According to DFT (PBEsol), defect chalcopyrite Al$_{2}$HgTe$_{4}$ (under an applied pressure of 1 GPa) has a volumetric strain of -2.975 %.